{"formula": "KF·2H2O", "sg": "Pmc21", "case": "V_H center, Wyckoff site 2b, x = 0.5, y = 0.27, z = 0.71", "xc": "HSE06", "transition level above valence band (0/-1) [eV]": 3.56, "transition level below conduction band (0/-1) [eV]": 3.72}
{"formula": "Mg3P8Si6", "sg": "P4332", "case": "Se_P center, Wyckoff 24e, fractional coordinates (0.11, 0.14, 0.38), defect formation energy minimized over allowed chemical potentials", "xc": "r2SCAN with HSE06 band edges", "formation energy with Fermi level at valence band top (charge +1) [eV]": -0.41, "formation energy with Fermi level at valence band top (charge 0) [eV]": 1.85, "formation energy with Fermi level at valence band top (charge -1) [eV]": 3.78}